Computed values

At the vdW-DF-cx level, SnZnS2 (space group P4mm) (remark: without LO-TO splitting) shows a highest zone-center phonon of 296 cm⁻¹. According to MACE-MPA-0 (machine-learned potential), Cs2Sn2Cl3Br3 (space group P-4m2) (remark: without LO-TO splitting) has a highest zone-center phonon of 211 cm⁻¹.